| crystal | space group | case | method | remark | migration barrier [eV] |
|---|---|---|---|---|---|
| hexagonal La2O3 | - | Pt(i) migration, path: the lowest for long-range travel within one plane, charge 0 | HSE06 | not checked against measurements | 1.05 |
| alpha-quartz GeO2 | P3_121, trigonal | Cu(i) migration, path: the lowest for long-range travel along one line, charge +2 | HSE06 | not checked against measurements | 0.14 |